DFT results

ordered In₀.₅Al₀.₅Sb₂N₃ (space group No. 156) (on the lattice of InGa4AlN6) was studied in GGA-PBEsol, where its calculated electronic band gap equals 0.0 eV.
Within PBEsol+D3(BJ), GaAlNP (space group P3m1) (remark: doubtful: it includes the strain energy of another functional's geometry) is found to have a ΔHf of -0.5 eV/atom.
intermetallic TaMo (space group No. 65) was studied in MACE-MPA-0 (machine-learned potential), where its V/N equals 17 Å^3/atom.
Within MEAM (force field), CoCu (space group R-3m) is found to have a bulk modulus of 197 GPa.
Within GGA-PBE, Co₂HfSi₂ (cobalt hafnium silicide) (space group No. 139) (-3% biaxial strain in the (001) plane) is found to have a V/N of 13 Å^3/atom.
ZrTi3O8 (space group C222) (+3% uniaxial strain along [001]) was studied in GGA-PBEsol (remark: doubtful), where its mh* (harmonic average over directions) equals 2.322 m₀.
Within CHGNet 0.3.0 (machine-learned potential), SrSc2HfO6 (space group Imm2) is found to have a V/N of 13 Å^3/atom.
Within GGA-PBEsol, Ba₃Ti₂NbO₉ (barium titanium niobium oxide) (space group No. 65) is found to have a calculated density of 6.363 g/cm3, an average nearest-neighbor distance ⟨dNN⟩ of 2.160 Å, a lattice parameter a of 5.678 Å, a lattice constant b of 17.03 Å, a lattice constant c of 4.018 Å and a mean bond length between the Nb site and its 6 nearest neighbours of 2.004 Å.
Within PBE0, CdMnSe₂ (cadmium manganese selenide) (space group No. 6) (+3% biaxial strain in the (100) plane) is found to have a calculated electronic band gap of 2.7 eV.
Within EAM (force field), intermetallic Co₁₁Pd₃ (space group No. 156) is found to have an elastic stiffness constant C44 of 53.69 GPa, a Hill-averaged Poisson ratio of 0.356, a polycrystalline longitudinal elastic wave velocity vl of 5.185 km/s, a transverse acoustic velocity vT in polycrystalline form of 2.453 km/s and an elastic Debye temperature θD of 358.2 K.
ordered Si₀.₅Sn₀.₅ (space group No. 216) was studied in revPBE (remark: doubtful: the gap is so narrow that the bands may be inverted), where its mh* (harmonic average over directions) equals 0.039 m₀.
Within GGA-PBEsol, zinc-blende ZnS (space group F-43m) is found to have a static dielectric constant κ of 9. Measurements on ZnS (F-43m) find a static permittivity of 8 (sphalerite).
Within HSE06@PBE, K2ClBr (space group R-3m) (on the lattice of Tl2ClBr) is found to have a calculated direct band gap of 5.727 eV.
TaPdGe (tantalum palladium germanide) (space group No. 129) was studied in PET-MAD-S 1.6 (machine-learned potential) (remark: without LO-TO splitting), where its maximum zone-center phonon frequency (no LO-TO splitting) equals 234 cm⁻¹.
Within GW (G₀W₀@PBE), AgAsO₃ (space group No. 160) is found to have a calculated electronic band gap of 2.2 eV.
wurtzite BeTe (space group P63mc) (-0.75% biaxial strain in the (0001) plane) was studied in GGA-PBEsol, where its strain component in the direction normal to (0001) equals 0.254 %.